When a Zn monomer on Mo(211) is calculated with r²SCAN+rVV10 (remark: the program warned about an electronic state; the slab's magnetism may be an artefact), the nearest Mo neighbor distance in the transition-state geometry of the most favorable hop is 2.62 angstrom, the hTS of the easiest hop (zero at the clean surface's outermost atom) is 1.40 angstrom, the Bader charge in the transition state (TS) of the easiest hop is -0.11 e and the adatom local spin magnetic moment, magnitude, by Hirshfeld analysis at the saddle of the minimum-barrier hop is 0.03 μB.